Simulation summary

compound & symmetry & theory & remark & crystal density [g/cm³] & average nearest-neighbor distance [angstrom] & lattice parameter a [angstrom] & unit cell dimension b [angstrom] & cell parameter along the c axis [angstrom] & average first-shell bond length around the Cr site [angstrom] \\
\hline
CoCr5 & Cmmm, no. 65 & PBEsol & not the ground state & 7.987 & 2.393 & 2.831 & 11.84 & 3.956 & 2.518 \\